Computed values

## monoclinic ordered In0.5Ga0.5Sb (space group Cm, No. 8)
PBEsol results
density of states within about 0.2 eV of the Fermi energy: 0.407 states/eV per atom

## YSc (space group P-6m2), (11-20) surface, 6.9 Å film
PBEsol results
density of states within about 0.2 eV of the Fermi energy: 1.863 states/eV per atom

## Ta (space group Im-3m), (110) surface, 13.9 Å film
r2SCAN results
density of states within about 0.2 eV of the Fermi energy: 1.174 states/eV per atom

## Th (space group Fm-3m), (110) surface, 10.5 Å film
PBEsol results
density of states within about 0.2 eV of the Fermi energy: 1.806 states/eV per atom

## tetragonal iridium(IV) oxide (space group P4_2/mnm, No. 136)
PBE results
density of states within about 0.2 eV of the Fermi energy: 0.500 states/eV per atom

## rhombohedral C1 Si3 (11-20) (space group R3m, No. 160), 8.2 Å film
r2SCAN results
density of states within about 0.2 eV of the Fermi energy: 0.208 states/eV per atom

## trigonal N3 Sc2 Y1 (space group P-3m1, No. 164)
PBEsol results
density of states within about 0.2 eV of the Fermi energy: 0.029 states/eV per atom

## BaNi2P2 (space group I4/mmm), (100) surface, 5.9 Å film
vdW-DF-C09 results
density of states within about 0.2 eV of the Fermi energy: 0.625 states/eV per atom

## manganese diselenide, (001) surface slab, about 9 Å thick
PBEsol results
remark: not the ground state
density of states within about 0.2 eV of the Fermi energy: 0.617 states/eV per atom
spin polarization ratio near the Fermi energy: -55.43 %
highest spin magnetic moment among all atomic sites: 2.974 Bohr magnetons

## TiMoP2 (space group Imm2), (010) surface, 6.6 Å film
r2SCAN results
remark: doubtful: the average over energy may be far from the value at the Fermi level itself, and can even change the other way
density of states within about 0.2 eV of the Fermi energy: 0.725 states/eV per atom

## AuBe (space group P213), (001) surface, 7.0 Å film
PBE+SOC results
density of states within about 0.2 eV of the Fermi energy: 0.306 states/eV per atom

## tetragonal Ga2 Zr3 (100) (space group P4/mbm, No. 127), 14.5 Å film
PBEsol results
density of states within about 0.2 eV of the Fermi energy: 1.205 states/eV per atom